DFT-HSE06 predicts that Ag₂CdSi₂P₄ (space group I4̄) has a calculated least direct gap of 1.43 eV and a calculated band gap with spin-orbit coupling of 1.30 eV. DFT-r2SCAN predicts that the sodium tantalum tungsten oxide NaTaWO₆ (space group Cc) has an electron self-trapping energy of 0.97 eV, a depth of the self-trapped electron's level of 2.13 eV and a self-trapping energy of an electron on a metal or metalloid of 0.97 eV. r²SCAN+rVV10 gives KAl6O2N5 (space group P-4m2) a bulk modulus of 153 GPa. DFT-r2SCAN gives the (111) facet of titanium rhenium silicide TiReSi₄ (space group P4/mmm) a surface energy of 1.92 J/m2. r²SCAN+rVV10 gives TeSe₃O (space group P1) a bulk modulus of 15 GPa. DFT-r2SCAN gives the scandium platinum arsenide Sc₂PtAs (space group Cmcm) a magnetic moment of 0.00 μB/atom. HSE06, as a correction to r²SCAN+rVV10 predicts that the (001) facet of vanadium tungsten molybdenum oxide V₂W₈Mo₂O₃₅ (space group P1̄) has an ionisation energy by HSE06 of 9.32 eV and an electron affinity by HSE06 of 6.96 eV. DFT-r2SCAN gives the (110) surface of NaBaHfSbO6 (space group P4/nmm) (remark: may be polar) a surface energy of 1.29 J/m2. DFT-HSE06 gives Rb₃NbTeS₃ (space group Pmc2₁) a calculated band gap of 1.87 eV. DFT-r2SCAN predicts that SrGe₆N₈ (space group Imm2) has a formation energy of -0.33 eV/atom. r²SCAN+rVV10 predicts that Be(HCO₃)₂(110) (space group P4₁22) has a semilocal electron affinity of 0.62 eV and a semilocal ionisation energy of 7.37 eV. DFT-r2SCAN predicts that Ba₂Sc₂GeO₃(001) (space group P4/nmm) has a surface energy of 0.63 J/m2. r²SCAN+rVV10 predicts that Hf₂GaGe₂Te (space group Cmcm) has a density of 10.07 g/cm³, a cohesive energy of 5.14 eV/atom and a states at Fermi level of 0.312 per eV per atom. DFT-r2SCAN gives the sodium scandium hafnium selenide NaScHfSe₄ (space group P2₁/m) a magnetic moment of 0.00 μB/atom. r²SCAN+rVV10 predicts that Ir₂SbAsS₂ (space group P2₁) has a calculated band gap of 1.25 eV. DFT-r2SCAN gives the Ta-Sn compound Ta₃Sn (space group Pm3̄n) a shear modulus of 39 GPa and a Young's modulus of 110 GPa. DFT-r2SCAN gives the Th-Ru compound ThRu₃ (space group Pmma) a density of 12.32 g/cm³, an energy above competing phases of 106 meV/atom, a cohesive energy of 6.37 eV/atom and a states at Fermi level of 0.74 per eV per atom. DFT-r2SCAN predicts that BeCN₂ (space group Cmc2₁) has a density of 2.69 g/cm³, an energy above competing phases of -86 meV/atom and a cohesive energy of 5.83 eV/atom. DFT-r2SCAN predicts that the (130) facet of Hf-Ir-Zn compound HfIrZn (space group Cmcm) has a work function of 4.04 eV. DFT-r2SCAN predicts that the barium gallium oxide Ba₃₂Ga₁₂O (space group P1) has a formation energy of -0.38 eV/atom. DFT-r2SCAN gives the (011) surface of RbTaWO6 (space group Pnma) a surface energy of 0.44 J/m2. DFT-r2SCAN gives delafossite CoPdO₂(011̄2) (space group R3̄m) (slab: large) an adsorption energy of H2O by r2SCAN of -0.98 eV, an adsorption energy of NH3 by r2SCAN of -1.40 eV and an adsorption energy of H2O less that of NH3 by r2SCAN of 0.42 eV. DFT-r2SCAN gives the cesium tantalum niobium sulfide CsTa₁₈Nb₄S₄ (space group P4/mmm) a calculated band gap of 0.00 eV. DFT-r2SCAN predicts that the Ti-Nb-Tc compound Ti₂NbTc₃ (space group Cmmm) has a density of 8.78 g/cm³, an energy above competing phases of 3 meV/atom, a cohesive energy of 6.28 eV/atom and a states at Fermi level of 0.75 per eV per atom. r²SCAN+rVV10 predicts that the indium gallium sulfide In₁₅GaS₁₆ (space group Pm) has a volume of 23.6 Å³/atom. r²SCAN+rVV10 predicts that Rb2CuAlAs2 (space group Ibam) has a density of 4.57 g/cm³, an energy above competing phases of 65 meV/atom and a cohesive energy of 3.12 eV/atom. DFT-r2SCAN gives 3R-MoS₂ an electronic permittivity by r2SCAN of 11.91. When MoS2 (2H, P63/mmc) is measured, the electronic permittivity is 6.25 (along c, infrared reflectivity). DFT-r2SCAN gives the chromium beryllium silicide Cr₂Be₃Si (space group P4₃32) a calculated band gap of 0.00 eV. DFT-r2SCAN gives the actinium thorium phosphide AcTh₂P₃ (space group Immm) a bulk modulus of 99 GPa. r²SCAN+rVV10 predicts that SnSe2 (space group P42/nmc) has a formation energy of -0.38 eV/atom. In experiments on SnSe2 (P-3m1), the formation enthalpy is -125 kJ/mol (298 K). r²SCAN+rVV10 predicts that the Ba-Pd-Cu compound Ba₂PdCu (space group R3m) has a density of 5.10 g/cm³, an energy above competing phases of 13 meV/atom, a cohesive energy of 3.55 eV/atom and a states at Fermi level of 0.96 per eV per atom. DFT-r2SCAN predicts that the (100) facet of lithium magnesium chloride Li₂MgCl₄ (space group Fd3̄m) has an ionization potential of 8.18 eV.